We ran r2SCAN on the (112) surface plane of Mn₂Fe₃Ge (manganese iron germanide) (space group No. 141) and found that its WF is 3.86 eV.